Calculated properties

## CoCdCr4O8 [F-43m]
r2SCAN results
remark: not the ground state
hole effective mass (harmonic mean over directions): 3.720 m_0
largest local magnetic moment (spin contribution): 2.923 μ_B

## monoclinic Ga3AlP3As [Cm, #8], +3% [010] uniaxial strain, lateral dimensions fixed
PBEsol results
hole effective mass (harmonic mean over directions): 0.194 m_0
E_strained − E_unstrained: 8.247 meV/atom
uniaxial stress (tension positive): 4.337 GPa